La2Pd4As3Sb in P-4m2
functional: DFT-PBEsol
remark: without LO-TO splitting
maximum zone-center phonon frequency (no LO-TO splitting): 238 cm^-1